[DD-PBE0 on HSE06 geometries] cubic diamond (C), C self-interstitial neighboring a C self-interstitial (C_{i}–C_{i}), charge +1, spin 1/2, about C2h symmetry, nucleus: C with 4 C at 1.55 to 1.65 Å, 2.4 Å from the atom with the most spin, mean of 2 alike: isotropic ¹³C hyperfine coupling constant = 39.7 MHz, axial component b of the carbon-13 hyperfine tensor (A∥ = a + 2b) = 1.38 MHz, net spin within the atom's Voronoi cell = 0.015 electrons
[DFT-HSE06] 4H-SiC (P63mc), vacancy of Si next to interstitial H, 4H polytype, charge -2, spin 1/2, on the quasi-cubic site of Si, about C1 symmetry, nucleus: C with 3 Si at 1.83 to 1.84 Å, with the most spin: isotropic ¹³C hyperfine coupling constant = 110 MHz, axial component b of the carbon-13 hyperfine tensor (A∥ = a + 2b) = 60.0 MHz, net spin within the atom's Voronoi cell = 0.681 electrons, s contribution to the site's PAW-sphere spin magnetisation = 0.027 electrons, l = 1 component of the spin population in the atom's PAW sphere = 0.341 electrons